DFT results

Within r2SCAN, without spin-orbit coupling, averaged at 300 K, over all directions, β-NaFeO2-type CdGeN2 is found to have an avg. mh* of 1.50 mₑ.